Simulation summary

Calculations on triclinic In4BiAs2 (P1) with PBEsol yield a density of 6.964 g/cm³, a mean distance to the nearest neighbour of 2.714 Å, a lattice constant a of 6.689 Å, a lattice constant b of 7.133 Å, a lattice constant c of 8.681 Å and a mean distance from the In site to its first shell of neighbours of 2.886 Å.

Calculations on ZrHf3Si3Ge (Pm) with r²SCAN yield an energy of formation of -0.84 eV/atom.

With PBEsol, we obtain for cubic Cr3Sn (Pm-3n) (on the lattice of Mo3Sn) a net moment of 0.00 μB/atom.

With r2SCAN+SOC, we obtain for Au2Ag2Sn (C2/c) (remark: doubtful: it includes the strain energy of another functional's geometry) an energy of formation of -0.04 eV/atom.

With PBEsol, we obtain for orthorhombic MgCd4Zn2Te7 (Imm2) a calculated smallest direct gap of 0.912 eV.

With PET-OMat-S (machine-learned potential), we obtain for tetragonal ZrAgSi2 (P4/nmm) a lowest optical phonon at the zone centre (negative if imaginary) of 67.96 cm⁻¹.

With HSE06+D3(BJ), we obtain for trigonal ordered SnS1.25Te0.75 (P3m1) (remark: doubtful: it includes the strain energy of another functional's geometry) an energy of formation of -0.35 eV/atom.

Calculations on trigonal ordered Hf0.6Zr0.4Se1.4Te0.6 (P3m1) with SCAN+rVV10 yield an energy of formation of -1.31 eV/atom.